Computed values

NH$_{3}$* + Cl* → NH$_{2}$* + HCl* on Al$_{3}$Sc(111) (Al/Sc termination)
functional: harmonic transition-state theory on RPBE//rev-vdW-DF2
log10 k$_{fwd}$ (s⁻¹ per site, unit coverages) at 200 °C: -3.6
log10 k$_{fwd}$ (s⁻¹ per site, unit coverages) at 300 °C: -1.0
log10 k$_{fwd}$ (s⁻¹ per site, unit coverages) at 400 °C: 0.9
lg(k$_{rev}$/s⁻¹) at 300 °C, site-normalised, unit coverages: 9.7

amorphous 5:1:3 indium-gallium-zinc oxide, O atom (bonded to 2 In, 1 Ga and 1 Zn; 2.93 Å from the defect) at interstitial H (charge -1; as a hydroxyl; nearest metals Zn at 2.3 Å, Zn at 2.6 Å, Zn at 2.6 Å, In at 2.7 Å and Ga at 3.0 Å)
functional: r²SCAN
remark: not checked against measurements; a learned potential made the glass; it may ionize in a larger cell; metals trap two of the electrons, and in HSE06 such forms are almost never as stable as charge +1; without the cell's charged background, about 0.2 eV higher per unit of positive charge; with the core hole its sign may differ
initial-state O 1s core-level binding energy shift relative to the O average in the defect-free film: 0.59 eV
initial-state contribution to the O 1s binding energy shift, referenced to the same atom with no defect present: -0.02 eV